Computed values

* LiCr3O8 [Pnnm], neutral Cr vacancy (4-fold site), 48-atom cell, from the pure elements: r2SCAN+rVV10 (remark: not the ground state; doubtful: it includes the strain energy of another functional's geometry) formation energy 9.66 eV
* InMg5 [#189], neutral Mg-site vacancy (V_Mg) (next to 2 In and 10 Mg), 36-atom supercell: GGA-PBE density of states within about 0.4 eV of the Fermi level 0.372 states/eV per atom
* sphalerite-type cadmium selenide, (110) surface plane, slab thickness = 10.8 Å: HSE06@PBE theoretical smallest direct gap 2.013 eV [measured: bulk CdSe (sphalerite, F-43m): band gap = 1.7 eV (300 K, direct)]
* r-boron nitride [#160], freestanding sheet, thickness of 2 layers: TPSS (remark: doubtful) electron affinity 1.10 eV [measured: BN (cubic, F-43m): electron affinity = -0.3 eV]
* CuAu-ordered AlGaN2: PET-MAD-S 1.6 (machine-learned potential) volume 10.9 Å³/atom
* GaInO3 [#8]: r²SCAN (remark: doubtful: it includes the strain energy of another functional's geometry) formation energy -1.84 eV/atom
* SrF2 (strontium fluoride), thin (111)-oriented layer, ~10 Å thick: revPBE electron affinity 1.11 eV
* ZnSe (zinc selenide) [#225]: GGA-PBEsol (remark: doubtful) density of states within about 0.4 eV of the Fermi level 0.250 states/eV per atom